First-principles data

With r2SCAN with semicore states, we obtain for a Ga atom (bonded to 4 O at 1.83 to 1.91 Å) in a-InGaZnO4 at a low density of 5.53 g/cm³ (non-defective cell, melt-quench realization 7) (remark: such values missed their lab check; a learned potential made the glass) a C_Q(⁷¹Ga) of -19.9 MHz.